Relaxed structures from a DFT study of Hf on Ga's site next to interstitial O in Ga2O3 (C2/m)

They can include metastable forms and reference structures, such as a clean host or a free molecule. Learned potentials proposed many of the starting structures, and made any amorphous part.

A periodic cell (Ga67HfO103, charge +2, net moment 1 μB), relaxed in HSE06:
171
Lattice="-3.3664 -4.563 -11.2802 -1.3865 -12.168 5.6401 -10.8923 6.084 -5.6401" pbc="T T T"
Ga -13.561 1.527 -15.253
O -13.068 -4.582 -13.492
O -13.125 -1.518 -13.479
O -13.068 1.543 -13.492
Ga -10.189 -3.06 -12.945
Ga -10.202 -0.034 -12.945
O -9.209 -4.586 -12.661
O -9.205 -1.544 -12.648
Ga -13.438 -6.092 -12.322
Ga -13.372 -3.072 -12.334
Ga -13.373 0.033 -12.328
O -5.39 -4.529 -11.704
O -11.54 -6.097 -11.638
O -11.537 -3.036 -11.65
O -11.54 -0.012 -11.644
O -13.602 -7.608 -10.914
O -7.417 -6.08 -10.935
O -13.586 -4.576 -10.919
O -7.453 -3.052 -10.923
O -13.622 -1.523 -10.932
Ga -5.495 -5.947 -10.415
Ga -11.731 -10.668 -10.234
Ga -11.711 -7.608 -10.236
Ga -11.719 -4.557 -10.232
Ga -5.576 -3.006 -10.229
Ga -11.708 -1.518 -10.244
Ga -11.709 1.537 -10.231
O -9.809 -4.515 -9.965
O -9.775 -7.607 -9.871
O -3.68 -6.095 -9.872
O -9.799 -1.501 -9.913
O -9.801 1.534 -9.898
Ga -8.836 -9.184 -9.721
Ga -8.834 -6.031 -9.726
Ga -8.806 -3.013 -9.626
Ga -8.815 0.014 -9.614
O -12.061 -12.187 -9.072
O -12.034 -9.138 -9.086
O -12.033 -6.081 -9.085
O -5.901 -4.585 -9.108
O -12.064 -3.029 -9.084
O -5.919 -1.513 -9.068
O -12.06 0.005 -9.097
O -12.051 3.051 -9.064
O -5.883 -7.606 -8.813
O -7.185 -7.605 -8.673
O -8.499 -9.324 -7.893
O -8.502 -5.886 -7.896
O -8.345 -2.987 -7.852
O -8.351 -12.223 -7.849
O -8.357 0.028 -7.843
Ga -5.45 -13.69 -7.295
Ga -5.47 -10.665 -7.317
Ga -11.639 -9.165 -7.308
Ga -11.636 -6.054 -7.307
Ga -5.475 -4.543 -7.319
Ga -11.618 -3.021 -7.306
Ga -5.457 -1.512 -7.293
Ga -11.558 -0.006 -7.347
Ga -11.577 3.049 -7.303
O -4.465 -12.167 -7.025
O -10.634 -10.673 -6.982
O -4.394 -9.198 -7
O -10.666 -7.609 -7.026
O -4.395 -6.007 -6.997
O -10.641 -4.539 -6.989
O -4.474 -3.039 -7.024
O -10.599 -1.522 -7.017
O -10.616 1.524 -6.984
O -10.611 4.57 -6.984
Ga -5.171 -7.603 -6.922
Hf -8.633 -7.604 -6.813
Ga -8.682 -13.732 -6.696
Ga -8.724 -10.766 -6.655
Ga -8.732 -4.44 -6.659
Ga -2.56 -3.031 -6.685
Ga -8.688 -1.479 -6.689
Ga -8.688 1.534 -6.678
O -6.796 -13.689 -5.999
O -6.81 -10.634 -6.014
O -12.943 -9.125 -5.991
O -6.713 -7.601 -5.953
O -12.95 -6.081 -6.004
O -6.812 -4.574 -6.016
O -6.802 -1.515 -6
O -6.802 1.521 -5.994
O -8.849 -12.178 -5.265
O -8.838 -9.12 -5.252
O -8.839 -6.084 -5.256
O -2.694 -4.551 -5.278
O -8.856 -3.026 -5.269
O -2.714 -1.526 -5.283
O -8.86 0.009 -5.275
O -8.857 3.039 -5.275
Ga -6.948 -12.173 -4.588
Ga -13.102 -7.605 -4.603
Ga -6.95 -3.026 -4.599
Ga -6.961 0.001 -4.587
Ga -6.96 3.03 -4.59
Ga -6.955 -9.156 -4.517
Ga -6.953 -6.051 -4.524
O -5.053 -15.213 -4.271
O -5.041 -12.167 -4.279
O -5.033 -9.122 -4.286
O -11.182 -7.597 -4.278
O -5.028 -6.097 -4.276
O -11.185 -4.559 -4.265
O -5.042 -3.054 -4.269
O -11.195 -1.516 -4.27
O -5.047 -0.015 -4.264
O -11.205 1.53 -4.23
Ga -4.057 -13.692 -3.982
Ga -4.045 -10.652 -3.988
Ga -10.204 -9.117 -3.965
Ga -10.202 -6.075 -3.966
Ga -4.04 -4.567 -3.991
Ga -10.207 -3.036 -3.968
Ga -4.053 -1.532 -3.989
Ga -10.193 -0.007 -3.973
Ga -10.176 3.042 -3.978
Ga -4.025 -7.614 -3.947
O -7.295 -10.665 -3.416
O -7.292 -7.601 -3.419
O -7.296 -4.538 -3.426
O -7.3 -1.525 -3.44
O -7.307 1.514 -3.43
O -3.593 -13.69 -2.209
O -3.591 -10.65 -2.213
O -9.745 -9.117 -2.196
O -3.583 -7.622 -2.19
O -9.737 -6.081 -2.197
O -3.584 -4.568 -2.208
O -9.727 -3.04 -2.203
O -3.576 -1.542 -2.211
O -3.59 1.503 -2.225
Ga -6.846 -4.556 -1.652
Ga -6.854 -1.53 -1.67
Ga -6.838 -10.65 -1.636
Ga -6.844 -7.604 -1.636
O -5.849 -12.168 -1.365
O -5.85 -9.124 -1.378
O -5.848 -6.077 -1.389
O -11.974 -4.552 -1.372
O -5.85 -3.042 -1.342
Ga -3.941 -12.171 -1.054
Ga -3.946 -6.106 -1.074
Ga -3.942 -3.05 -1.07
Ga -3.939 -0.001 -1.095
Ga -3.942 -9.145 -1.038
Ga -10.073 -7.599 -1.041
Ga -10.067 -4.555 -1.042
O -2.054 -9.125 -0.355
O -8.195 -7.613 -0.36
O -2.027 -6.12 -0.419
O -8.181 -4.563 -0.357
O -2.019 -3.044 -0.294
O -4.054 -4.574 0.348
O -4.101 -10.648 0.354
O -4.095 -7.599 0.365
O -10.246 -6.092 0.368
Ga -2.128 -4.703 0.869
Ga -2.207 -10.651 1.037
Ga -2.216 -7.647 1.053
O -6.448 -6.133 1.314
O -6.436 -9.146 1.361
Ga -5.446 -10.662 1.643
Ga -5.445 -7.635 1.657
O -2.544 -12.169 2.186
O -2.554 -9.14 2.213
O -2.536 -6.064 2.176
Ga -2.045 -12.149 3.934

A periodic cell (Ga67HfO103, charge +1), relaxed in HSE06:
171
Lattice="-3.3664 -4.563 -11.2802 -1.3865 -12.168 5.6401 -10.8923 6.084 -5.6401" pbc="T T T"
Ga -13.557 1.473 -15.327
O -13.093 -4.577 -13.498
O -13.108 -1.575 -13.49
O -13.13 1.385 -13.53
Ga -10.207 -3.043 -12.933
Ga -10.206 -0.01 -12.94
O -9.208 -4.558 -12.649
O -9.215 -1.525 -12.646
Ga -13.413 -6.097 -12.371
Ga -13.443 -3.084 -12.322
Ga -13.455 -0.104 -12.32
O -11.538 -6.083 -11.655
O -5.404 -4.557 -11.636
O -11.551 -3.047 -11.639
O -11.561 -0.004 -11.645
O -13.567 -7.603 -11.011
O -7.46 -6.081 -10.916
O -13.6 -4.569 -10.916
O -7.465 -3.037 -10.904
O -13.607 -1.53 -10.915
Ga -11.676 -10.668 -10.257
Ga -11.681 -7.611 -10.249
Ga -5.578 -6.099 -10.239
Ga -11.707 -4.568 -10.241
Ga -5.593 -3.049 -10.231
Ga -11.706 -1.534 -10.227
Ga -11.67 1.495 -10.199
O -9.775 -7.597 -9.928
O -3.669 -6.113 -9.927
O -9.796 -4.564 -9.908
O -9.796 -1.522 -9.906
O -9.775 1.509 -9.893
Ga -8.81 -9.128 -9.626
Ga -8.8 -6.078 -9.616
Ga -8.815 -3.044 -9.613
Ga -8.791 -0.013 -9.611
O -12.051 -12.167 -9.075
O -11.908 -9.162 -9.099
O -5.917 -7.614 -9.073
O -12.047 -6.088 -9.095
O -5.929 -4.579 -9.089
O -12.057 -3.048 -9.076
O -5.894 -1.506 -9.084
O -12.046 -0.01 -9.071
O -12.035 3.038 -9.075
O -13.836 -8.098 -8.28
O -8.332 -12.178 -7.841
O -8.37 -9.123 -7.847
O -8.339 -6.076 -7.844
O -8.347 -3.044 -7.842
O -8.335 -0.006 -7.837
Ga -5.447 -10.663 -7.3
Ga -11.508 -9.133 -7.307
Ga -5.456 -7.629 -7.301
Ga -11.617 -6.086 -7.313
Ga -5.535 -4.614 -7.313
Ga -11.601 -3.044 -7.303
Ga -5.514 -1.481 -7.303
Ga -11.593 -0.001 -7.292
Ga -11.589 3.045 -7.291
O -4.448 -12.181 -7.03
O -10.582 -10.675 -6.994
O -4.462 -9.142 -7.007
O -10.598 -7.582 -7.004
O -4.478 -6.096 -7.012
O -10.623 -4.57 -7.011
O -4.577 -3.062 -7.025
O -10.609 -1.525 -7.014
O -10.604 1.521 -7.014
O -10.601 4.571 -7.017
Ga -8.688 -13.685 -6.672
Ga -8.673 -10.651 -6.693
Ga -8.681 -7.598 -6.688
Ga -8.71 -4.564 -6.686
Hf -2.554 -3.06 -6.736
Ga -8.701 -1.523 -6.683
Ga -8.695 1.52 -6.684
O -6.78 -13.695 -5.996
O -6.798 -10.645 -6.01
O -12.858 -9.158 -5.978
O -6.798 -7.61 -6.005
O -12.986 -6.102 -6.026
O -6.823 -4.574 -5.992
O -6.818 -1.515 -5.989
O -6.817 1.539 -5.991
O -8.841 -12.176 -5.274
O -8.849 -9.124 -5.28
O -8.854 -6.084 -5.281
O -2.716 -4.576 -5.257
O -8.857 -3.043 -5.29
O -8.859 0.002 -5.277
O -8.858 3.05 -5.276
O -2.71 -1.497 -5.221
Ga -6.965 -12.152 -4.604
Ga -6.959 -9.116 -4.598
Ga -6.969 -6.08 -4.593
Ga -6.968 -3.037 -4.593
Ga -6.974 0.005 -4.586
Ga -6.972 3.042 -4.586
Ga -13.075 -7.584 -4.542
O -5.04 -12.14 -4.341
O -5.045 -9.119 -4.267
O -11.177 -7.607 -4.269
O -5.05 -6.078 -4.279
O -11.186 -4.568 -4.28
O -5.037 -3.036 -4.287
O -11.19 -1.523 -4.281
O -11.193 1.508 -4.274
O -5.058 -15.242 -4.234
Ga -4.109 -13.697 -4.243
O -5.055 0.006 -4.244
Ga -4.048 -10.633 -3.973
Ga -10.183 -9.13 -3.98
Ga -4.066 -7.596 -3.983
Ga -10.191 -6.085 -3.992
Ga -4.075 -4.564 -3.957
Ga -10.201 -3.041 -4.008
Ga -10.202 -0.006 -3.987
Ga -10.201 3.019 -3.984
Ga -4.079 -1.511 -3.935
O -7.292 -10.637 -3.439
O -7.301 -7.597 -3.438
O -7.292 -4.556 -3.441
O -7.292 -1.52 -3.434
O -7.301 1.522 -3.427
O -9.71 -3.049 -2.252
O -4.119 -13.415 -2.196
O -3.632 -10.591 -2.182
O -9.733 -9.129 -2.204
O -3.587 -7.567 -2.215
O -9.73 -6.093 -2.221
O -3.583 -4.547 -2.202
O -3.579 -1.512 -2.186
O -3.588 1.525 -2.18
Ga -6.875 -10.602 -1.656
Ga -6.841 -7.581 -1.665
Ga -6.823 -4.549 -1.672
Ga -6.826 -1.515 -1.662
O -5.858 -9.1 -1.363
O -5.839 -6.07 -1.387
O -11.979 -4.55 -1.351
O -5.833 -3.032 -1.388
O -5.918 -12.126 -1.298
Ga -3.942 -9.05 -1.054
Ga -10.071 -7.609 -1.055
Ga -10.037 -4.566 -1.098
Ga -3.933 -6.058 -1.043
Ga -3.93 -3.034 -1.034
Ga -3.934 0.004 -1.027
Ga -4.012 -11.973 -0.899
O -2.052 -9.128 -0.363
O -8.184 -7.598 -0.368
O -2.045 -6.081 -0.361
O -8.168 -4.564 -0.386
O -2.042 -3.042 -0.361
O -10.22 -6.075 0.346
O -4.114 -10.596 0.427
O -4.092 -7.598 0.357
O -4.094 -4.559 0.361
Ga -2.205 -7.592 1.043
Ga -2.194 -10.619 1.063
Ga -2.21 -4.567 1.052
O -6.399 -6.1 1.347
O -6.443 -9.117 1.381
Ga -5.483 -10.634 1.71
Ga -5.427 -7.614 1.666
O -2.525 -12.144 2.214
O -2.546 -9.113 2.201
O -2.552 -6.086 2.208
Ga -2.079 -12.154 3.995
Ga -2.092 -9.124 3.965

A periodic cell (Ga67HfO103, charge -1), relaxed in HSE06:
171
Lattice="-3.3664 -4.563 -11.2802 -1.3865 -12.168 5.6401 -10.8923 6.084 -5.6401" pbc="T T T"
Ga -13.503 1.549 -15.264
O -13.102 -4.573 -13.493
O -13.166 -1.527 -13.5
O -13.08 1.525 -13.483
Ga -10.259 -0.059 -12.955
Ga -10.217 -3.076 -12.945
O -9.21 -4.579 -12.677
O -9.241 -1.557 -12.644
Ga -13.447 -6.081 -12.326
Ga -13.442 -3.059 -12.327
Ga -13.449 0.004 -12.33
O -11.576 -6.062 -11.672
O -5.382 -4.544 -11.65
O -11.565 -3.045 -11.657
O -11.587 -0.038 -11.645
O -7.412 -6.055 -10.985
O -13.605 -7.604 -10.917
O -13.604 -4.563 -10.917
O -7.466 -3.052 -10.9
O -13.629 -1.528 -10.915
Ga -11.673 -10.638 -10.254
Ga -5.516 -6.072 -10.275
Ga -11.75 -7.605 -10.228
Ga -11.687 -4.575 -10.245
Ga -5.56 -3.054 -10.228
Ga -11.733 -1.525 -10.241
Ga -11.716 1.525 -10.247
O -9.916 -7.606 -10.038
O -3.579 -6.021 -10.009
O -9.783 -4.603 -9.956
O -9.818 -1.542 -9.908
O -9.807 1.52 -9.893
Ga -8.74 -9.041 -9.617
Ga -8.741 -6.172 -9.62
Ga -8.832 -3.08 -9.606
Ga -8.851 -0.018 -9.598
O -12.053 -12.174 -9.095
O -12.101 -9.153 -9.085
O -5.39 -7.606 -9.149
O -12.103 -6.06 -9.078
O -5.898 -4.58 -9.076
O -12.062 -3.039 -9.088
O -5.892 -1.532 -9.066
O -12.054 0.005 -9.086
O -12.053 3.049 -9.103
O -7.786 -7.607 -8.814
O -8.385 -12.272 -7.819
O -8.579 -9.481 -7.777
O -8.584 -5.735 -7.781
O -8.377 -2.949 -7.831
O -8.345 0.037 -7.844
Ga -5.456 -13.7 -7.286
Ga -5.48 -10.666 -7.285
Ga -11.624 -9.171 -7.322
Ga -5.334 -7.609 -7.336
Ga -11.623 -6.04 -7.316
Ga -5.479 -4.549 -7.29
Ga -11.655 -2.985 -7.304
Ga -5.449 -1.521 -7.29
Ga -11.598 0.026 -7.311
Ga -11.576 3.054 -7.341
O -10.676 -7.606 -7.071
O -10.59 1.535 -7.059
O -10.582 4.567 -7.065
O -4.471 -12.178 -7.007
O -4.455 -9.174 -6.979
O -4.454 -6.042 -6.983
O -4.462 -3.041 -7.017
O -10.62 -1.493 -7.01
O -10.714 -10.718 -6.934
Hf -8.586 -7.608 -6.948
O -10.714 -4.493 -6.931
Ga -8.706 -13.767 -6.671
Ga -2.551 -3.041 -6.689
Ga -8.695 -1.457 -6.689
Ga -8.691 1.55 -6.678
Ga -8.784 -10.821 -6.587
Ga -8.782 -4.395 -6.593
O -6.795 -13.708 -5.987
O -6.798 -10.698 -5.967
O -12.948 -9.128 -6.006
O -6.699 -7.611 -6.047
O -12.949 -6.076 -5.997
O -6.799 -4.52 -5.975
O -6.791 -1.512 -5.998
O -6.797 1.524 -5.997
O -2.71 -4.558 -5.286
O -2.712 -1.514 -5.289
O -8.832 -0.012 -5.286
O -8.86 3.039 -5.28
O -8.87 -12.22 -5.232
O -8.829 -9.155 -5.235
O -8.828 -6.065 -5.239
O -8.869 -3.001 -5.238
Ga -6.938 -12.187 -4.578
Ga -6.962 -9.165 -4.574
Ga -13.095 -7.6 -4.61
Ga -6.965 -6.048 -4.571
Ga -6.941 -3.028 -4.579
Ga -6.95 -0.002 -4.591
Ga -6.968 3.039 -4.599
O -11.117 1.456 -4.377
O -5.026 -15.204 -4.26
O -5.028 -12.166 -4.253
O -5.051 -9.137 -4.25
O -11.177 -7.615 -4.302
O -5.052 -6.076 -4.271
O -5.031 -3.031 -4.283
O -11.198 -1.533 -4.262
O -5.042 0.009 -4.277
O -11.194 -4.581 -4.243
Ga -4.045 -13.684 -3.972
Ga -4.037 -10.644 -3.971
Ga -10.187 -9.131 -3.975
Ga -4.078 -7.604 -3.976
Ga -10.188 -6.1 -3.981
Ga -4.054 -4.559 -3.996
Ga -10.231 -3.053 -3.956
Ga -4.048 -1.51 -3.992
Ga -10.17 -0.036 -3.986
Ga -10.267 3.038 -4.002
O -7.27 -7.608 -3.456
O -7.293 -10.673 -3.413
O -7.291 -4.538 -3.416
O -7.291 -1.517 -3.43
O -7.307 1.514 -3.439
O -3.592 -13.684 -2.199
O -3.601 -10.635 -2.189
O -9.721 -9.114 -2.204
O -3.606 -7.605 -2.201
O -9.729 -6.096 -2.214
O -3.57 -4.571 -2.239
O -9.744 -3.042 -2.199
O -3.563 -1.526 -2.238
O -3.597 1.481 -2.201
Ga -6.839 -7.601 -1.671
Ga -6.838 -10.65 -1.644
Ga -6.824 -4.555 -1.64
Ga -6.838 -1.535 -1.646
O -5.847 -12.168 -1.363
O -5.858 -9.124 -1.368
O -5.845 -6.086 -1.401
O -11.977 -4.564 -1.369
O -5.818 -3.04 -1.409
Ga -10.06 -4.575 -1.059
Ga -3.901 -3.048 -1.073
Ga -3.938 -12.163 -1.041
Ga -3.956 -9.113 -1.023
Ga -10.07 -7.601 -1.037
Ga -3.936 -6.072 -1.047
Ga -3.929 -0.037 -1.046
O -8.176 -7.613 -0.373
O -2.034 -6.1 -0.371
O -8.199 -4.58 -0.394
O -2.018 -3.04 -0.418
O -2.079 -9.1 -0.344
O -10.208 -6.078 0.342
O -4.053 -4.594 0.292
O -4.108 -10.642 0.374
O -4.114 -7.601 0.385
Ga -2.214 -10.646 1.049
Ga -2.163 -4.577 1.006
Ga -2.227 -7.601 1.058
O -6.411 -6.045 1.329
O -6.44 -9.117 1.374
Ga -5.452 -10.633 1.668
Ga -5.468 -7.572 1.685
O -2.543 -12.17 2.2
O -2.544 -9.131 2.218
O -2.542 -6.069 2.21
Ga -2.07 -12.166 3.97

A periodic cell (Ga67HfO103, charge +2, net moment 1 μB), relaxed in DD-r2SCAN (26.5% exact exchange):
171
Lattice="-3.3153 -4.5262 -11.2031 -1.3831 -12.0698 5.6015 -10.7797 6.0349 -5.6015" pbc="T T T"
Ga -13.4 1.516 -15.146
O -12.912 -4.546 -13.398
O -12.972 -1.504 -13.384
O -12.911 1.533 -13.397
Ga -10.075 -3.036 -12.855
Ga -10.089 -0.034 -12.856
O -9.098 -4.549 -12.574
O -9.095 -1.53 -12.562
Ga -13.289 -6.043 -12.235
Ga -13.223 -3.047 -12.248
Ga -13.224 0.036 -12.241
O -11.408 -6.047 -11.552
O -5.317 -4.492 -11.614
O -11.406 -3.009 -11.565
O -11.408 -0.011 -11.558
O -7.33 -6.032 -10.858
O -13.48 -1.509 -10.861
O -13.458 -7.546 -10.841
O -13.443 -4.538 -10.846
O -7.367 -3.029 -10.849
Ga -5.426 -5.904 -10.334
Ga -11.607 -10.583 -10.166
Ga -11.586 -7.545 -10.164
Ga -11.595 -4.518 -10.162
Ga -5.506 -2.983 -10.158
Ga -11.582 -1.505 -10.174
Ga -11.583 1.525 -10.159
O -9.705 -4.473 -9.893
O -9.668 -7.545 -9.795
O -3.625 -6.044 -9.801
O -9.693 -1.488 -9.841
O -9.694 1.521 -9.827
Ga -8.739 -9.113 -9.656
Ga -8.735 -5.977 -9.662
Ga -8.701 -2.986 -9.557
Ga -8.71 0.014 -9.546
O -11.942 -12.089 -9.009
O -11.915 -9.064 -9.025
O -11.914 -6.03 -9.022
O -5.836 -4.548 -9.042
O -11.946 -3.002 -9.02
O -5.855 -1.501 -9.004
O -11.941 0.005 -9.032
O -11.93 3.028 -9
O -5.788 -7.541 -8.769
O -7.085 -7.542 -8.624
O -8.251 -12.123 -7.794
O -8.392 -9.254 -7.845
O -8.395 -5.831 -7.848
O -8.245 -2.961 -7.796
O -8.256 0.028 -7.788
Ga -5.411 -10.58 -7.265
Ga -11.529 -9.093 -7.258
Ga -11.526 -6.002 -7.257
Ga -5.417 -4.502 -7.267
Ga -11.503 -2.995 -7.255
Ga -11.444 -0.005 -7.294
Ga -11.462 3.025 -7.251
Ga -5.391 -13.58 -7.244
Ga -5.398 -1.498 -7.242
O -4.408 -12.07 -6.977
O -4.338 -9.127 -6.954
O -10.564 -7.547 -6.98
O -4.339 -5.953 -6.951
O -4.417 -3.011 -6.975
O -10.485 -1.509 -6.971
O -10.522 -10.585 -6.937
Ga -5.104 -7.54 -6.879
O -10.529 -4.502 -6.944
O -10.502 1.513 -6.939
O -10.497 4.534 -6.939
Hf -8.545 -7.541 -6.772
Ga -8.587 -13.62 -6.646
Ga -8.63 -10.677 -6.608
Ga -8.638 -4.404 -6.612
Ga -2.525 -3.005 -6.635
Ga -8.593 -1.466 -6.639
Ga -8.594 1.523 -6.632
O -6.719 -13.578 -5.952
O -6.733 -10.548 -5.967
O -12.818 -6.03 -5.954
O -6.735 -4.535 -5.968
O -6.725 -1.501 -5.953
O -12.811 -9.05 -5.943
O -6.633 -7.539 -5.915
O -6.725 1.509 -5.948
O -8.759 -12.08 -5.231
O -8.748 -9.051 -5.221
O -8.75 -6.029 -5.225
O -2.663 -4.513 -5.243
O -8.767 -2.999 -5.234
O -2.683 -1.511 -5.248
O -8.769 0.01 -5.241
O -8.766 3.016 -5.243
Ga -6.877 -12.075 -4.555
Ga -12.973 -7.542 -4.569
Ga -6.878 -3 -4.567
Ga -6.889 0.002 -4.555
Ga -6.888 3.007 -4.559
Ga -6.882 -9.082 -4.49
Ga -6.88 -6 -4.496
O -4.979 -9.047 -4.253
O -4.999 -15.09 -4.236
O -4.989 -12.068 -4.244
O -11.071 -7.534 -4.244
O -4.975 -6.047 -4.243
O -11.075 -4.52 -4.231
O -4.989 -3.028 -4.233
O -11.084 -1.501 -4.236
O -4.995 -0.014 -4.229
O -11.09 1.52 -4.197
Ga -4.007 -13.58 -3.951
Ga -3.995 -10.565 -3.958
Ga -3.99 -4.53 -3.959
Ga -4.004 -1.518 -3.957
Ga -10.098 -9.043 -3.937
Ga -3.974 -7.552 -3.917
Ga -10.095 -6.024 -3.938
Ga -10.099 -3.009 -3.939
Ga -10.083 -0.005 -3.943
Ga -10.065 3.019 -3.948
O -7.229 -10.578 -3.392
O -7.224 -7.539 -3.399
O -7.229 -4.501 -3.402
O -7.233 -1.511 -3.414
O -7.241 1.503 -3.404
O -3.546 -13.577 -2.191
O -3.546 -10.563 -2.195
O -9.641 -9.043 -2.182
O -3.536 -7.559 -2.172
O -9.633 -6.031 -2.182
O -3.538 -4.53 -2.19
O -9.623 -3.015 -2.186
O -3.53 -1.528 -2.193
O -3.545 1.492 -2.207
Ga -6.791 -1.517 -1.658
Ga -6.776 -10.562 -1.625
Ga -6.781 -7.54 -1.627
Ga -6.784 -4.517 -1.641
O -5.79 -12.067 -1.357
O -5.791 -9.048 -1.371
O -5.788 -6.026 -1.38
O -11.857 -4.515 -1.363
O -5.79 -3.017 -1.331
Ga -3.904 -6.056 -1.062
Ga -3.899 -3.025 -1.059
Ga -3.897 0.001 -1.082
Ga -3.902 -12.071 -1.043
Ga -3.902 -9.07 -1.028
Ga -9.975 -7.538 -1.034
Ga -9.969 -4.518 -1.033
O -8.115 -7.551 -0.355
O -2.005 -6.069 -0.407
O -2.033 -9.05 -0.347
O -8.1 -4.525 -0.349
O -1.998 -3.019 -0.289
O -4.019 -4.533 0.348
O -4.067 -10.559 0.351
O -4.06 -7.535 0.362
O -10.153 -6.041 0.361
Ga -2.11 -4.659 0.872
Ga -2.192 -10.563 1.032
Ga -2.198 -7.581 1.047
O -6.396 -6.088 1.308
O -6.381 -9.072 1.356
Ga -5.393 -10.575 1.636
Ga -5.392 -7.574 1.649
O -2.533 -12.069 2.175
O -2.542 -9.064 2.2
O -2.523 -6.013 2.164
Ga -2.039 -12.05 3.911

A periodic cell (Ga67HfO103, charge +1), relaxed in DD-r2SCAN (26.5% exact exchange):
171
Lattice="-3.3153 -4.5262 -11.2031 -1.3831 -12.0698 5.6015 -10.7797 6.0349 -5.6015" pbc="T T T"
Ga -13.398 1.46 -15.223
O -12.938 -4.541 -13.404
O -12.954 -1.563 -13.398
O -12.97 1.367 -13.44
Ga -10.092 -0.012 -12.851
Ga -10.093 -3.02 -12.845
O -9.096 -4.522 -12.565
O -9.104 -1.515 -12.561
Ga -13.264 -6.049 -12.282
Ga -13.292 -3.06 -12.236
Ga -13.306 -0.105 -12.234
O -11.407 -6.035 -11.57
O -5.329 -4.52 -11.552
O -11.419 -3.023 -11.555
O -11.429 -0.007 -11.56
O -13.423 -7.543 -10.93
O -7.373 -6.032 -10.846
O -13.456 -4.533 -10.844
O -7.378 -3.013 -10.833
O -13.463 -1.521 -10.842
Ga -11.547 -10.584 -10.187
Ga -11.557 -7.552 -10.176
Ga -5.51 -6.051 -10.17
Ga -11.58 -4.533 -10.171
Ga -5.523 -3.024 -10.161
Ga -11.58 -1.523 -10.157
Ga -11.544 1.481 -10.129
O -9.667 -7.535 -9.859
O -3.62 -6.065 -9.857
O -9.688 -4.527 -9.837
O -9.688 -1.51 -9.834
O -9.668 1.495 -9.82
Ga -8.707 -9.055 -9.561
Ga -8.695 -6.029 -9.55
Ga -8.71 -3.02 -9.546
Ga -8.687 -0.013 -9.544
O -11.928 -12.07 -9.012
O -11.774 -9.093 -9.035
O -5.854 -7.552 -9.01
O -11.925 -6.039 -9.031
O -5.866 -4.543 -9.028
O -11.936 -3.025 -9.013
O -5.831 -1.493 -9.023
O -11.925 -0.011 -9.007
O -11.917 3.014 -9.013
O -13.668 -8.032 -8.218
O -8.231 -12.082 -7.787
O -8.272 -9.05 -7.794
O -8.238 -6.027 -7.789
O -8.245 -3.019 -7.787
O -8.234 -0.007 -7.782
Ga -11.388 -9.061 -7.254
Ga -5.396 -7.568 -7.251
Ga -11.5 -6.037 -7.263
Ga -5.48 -4.58 -7.264
Ga -11.484 -3.02 -7.253
Ga -5.46 -1.468 -7.254
Ga -5.387 -10.577 -7.249
Ga -11.476 -0.002 -7.242
Ga -11.473 3.02 -7.242
O -4.392 -12.084 -6.983
O -4.406 -9.069 -6.961
O -10.483 -7.52 -6.957
O -4.423 -6.046 -6.966
O -10.509 -4.533 -6.965
O -4.53 -3.037 -6.98
O -10.495 -1.514 -6.967
O -10.49 1.508 -6.969
O -10.487 4.533 -6.971
O -10.467 -10.592 -6.946
Hf -2.519 -3.037 -6.696
Ga -8.593 -13.576 -6.625
Ga -8.578 -10.565 -6.647
Ga -8.586 -7.537 -6.642
Ga -8.616 -4.527 -6.637
Ga -8.608 -1.512 -6.634
Ga -8.6 1.507 -6.636
O -6.702 -13.586 -5.95
O -6.722 -10.557 -5.966
O -6.721 -7.548 -5.96
O -12.853 -6.054 -5.983
O -12.721 -9.086 -5.929
O -6.748 -4.537 -5.945
O -6.742 -1.503 -5.941
O -6.741 1.526 -5.945
O -8.768 -3.019 -5.255
O -8.752 -12.079 -5.241
O -8.76 -9.051 -5.248
O -8.764 -6.036 -5.248
O -2.683 -4.546 -5.224
O -2.679 -1.48 -5.193
O -8.77 0.002 -5.243
O -8.768 3.025 -5.243
Ga -6.895 -12.052 -4.573
Ga -6.888 -9.042 -4.568
Ga -6.897 -6.032 -4.561
Ga -6.896 -3.014 -4.561
Ga -6.902 0.005 -4.554
Ga -6.899 3.017 -4.554
Ga -12.945 -7.524 -4.514
O -4.992 -12.035 -4.313
O -4.983 -3.012 -4.255
O -5.002 -15.118 -4.196
Ga -4.064 -13.579 -4.207
O -4.994 -9.044 -4.234
O -11.066 -7.546 -4.235
O -4.998 -6.03 -4.246
O -11.076 -4.532 -4.247
O -11.08 -1.511 -4.247
O -5.002 0.007 -4.213
O -11.083 1.495 -4.241
Ga -10.075 -9.057 -3.951
Ga -4.016 -7.535 -3.953
Ga -10.083 -6.037 -3.963
Ga -10.094 -3.018 -3.977
Ga -10.094 -0.007 -3.958
Ga -10.093 2.994 -3.955
Ga -3.999 -10.544 -3.945
Ga -4.025 -4.529 -3.929
Ga -4.03 -1.498 -3.908
O -7.229 -10.55 -3.414
O -7.235 -7.537 -3.414
O -7.225 -4.52 -3.416
O -7.226 -1.508 -3.409
O -7.235 1.509 -3.402
O -4.064 -13.3 -2.197
O -3.588 -10.506 -2.167
O -9.628 -9.056 -2.188
O -3.541 -7.507 -2.199
O -9.627 -6.044 -2.205
O -3.537 -4.511 -2.187
O -9.609 -3.026 -2.232
O -3.532 -1.501 -2.172
O -3.541 1.512 -2.165
Ga -6.779 -7.52 -1.653
Ga -6.761 -4.512 -1.66
Ga -6.815 -10.515 -1.646
Ga -6.764 -1.503 -1.65
O -5.799 -9.027 -1.355
O -5.779 -6.021 -1.38
O -5.772 -3.009 -1.381
O -5.861 -12.028 -1.294
O -11.862 -4.514 -1.342
Ga -9.94 -4.53 -1.086
Ga -3.902 -8.979 -1.044
Ga -9.972 -7.548 -1.047
Ga -3.892 -6.01 -1.034
Ga -3.889 -3.011 -1.026
Ga -3.892 0.003 -1.019
Ga -3.976 -11.878 -0.895
O -2.03 -9.055 -0.357
O -8.104 -7.539 -0.362
O -2.022 -6.032 -0.354
O -8.088 -4.528 -0.379
O -2.02 -3.018 -0.354
O -10.125 -6.025 0.341
O -4.079 -10.509 0.42
O -4.056 -7.537 0.352
O -4.058 -4.522 0.355
Ga -2.188 -7.531 1.036
Ga -2.194 -4.53 1.045
Ga -2.178 -10.534 1.054
O -6.34 -6.054 1.339
O -6.386 -9.043 1.375
Ga -5.428 -10.548 1.699
Ga -5.371 -7.554 1.656
O -2.513 -12.047 2.197
O -2.534 -9.04 2.187
O -2.54 -6.037 2.195
Ga -2.085 -9.052 3.938
Ga -2.072 -12.057 3.965
